{"formula": "Nb3CoAl3Si2", "sg": "P-62m", "xc": "r²SCAN", "density of electronic states g(E) within roughly 0.2 eV on either side of the Fermi level [states/eV per atom]": 0.436}
{"formula": "YScO2S", "sg": "P4mm", "xc": "GGA-PBEsol", "reciprocal of the direction-averaged inverse hole effective mass [m_e]": 0.875, "shear modulus (VRH average) [GPa]": 36.02, "polycrystalline Young's modulus (Hill) [GPa]": 97.08, "elastic constant C11 [GPa]": 199.6, "elastic constant C12 [GPa]": 64.75}
{"formula": "CaTlSeCl", "sg": "R3m", "xc": "HSE", "calculated bandgap energy [eV]": 3.1}
{"formula": "Ag2Ni3Zn", "sg": "P4/mmm", "xc": "PET-OMat-S (machine-learned potential)", "elastic constant C44 [GPa]": 86.53, "Hill-averaged Poisson ratio": 0.373, "longitudinal sound speed in the polycrystalline material [km s⁻¹]": 4.421, "aggregate shear-wave velocity VS [km s⁻¹]": 1.991, "Debye temperature from elastic constants [K]": 281.2}